Computed values

## orthorhombic Zn₃AuSr₄ in Pmm2, (001) plane strained biaxially by -3%
HSE06 results
remark: doubtful
energy relative to the unstrained cell: 7.372 meV/atom

## Mn2AlB2 MAB phase in Cmmm, -2.4% biaxial strain in the (100) plane
SevenNet-0 (machine-learned potential) results
energy relative to the unstrained cell: 7.154 meV/atom
mean in-plane stress, positive in tension: -5.631 GPa

## hexagonal Al₆Ga₂Mn in P6̄2m, +1% uniaxial strain parallel to [0001]
MACE-MPA-0 (machine-learned potential) results
energy relative to the unstrained cell: 0.214 meV/atom
uniaxial stress, positive in tension: 0.430 GPa

## monoclinic Mo₄La₂O₁₅ in P2₁/c, ε_biax = +1% in the (001) plane, all other strains zero
MACE-MPA-0 (machine-learned potential) results
energy relative to the unstrained cell: 1.034 meV/atom
mean in-plane stress, positive in tension: 1.035 GPa

## triclinic C₃H₅N₉ in P1̄, (001) plane strained biaxially by +3%
rVV10 results
energy relative to the unstrained cell: 2.281 meV/atom
mean in-plane stress, positive in tension: 1.190 GPa

## triclinic AuAgLa₂O₄ in P1̄, +2% strain along [010], no Poisson relaxation
PET-MAD-S 1.6 (machine-learned potential) results
energy relative to the unstrained cell: 2.576 meV/atom
uniaxial stress, positive in tension: 2.263 GPa

## L10 PtCo, (001) plane strained biaxially by +3%
MEAM (force field) results
energy relative to the unstrained cell: 20.72 meV/atom
mean in-plane stress, positive in tension: 7.909 GPa

## Bi2O2S in Pnnm, +0.5% biaxial strain in the (100) plane
r2SCAN results
energy relative to the unstrained cell: 0.310 meV/atom
mean in-plane stress, positive in tension: 0.736 GPa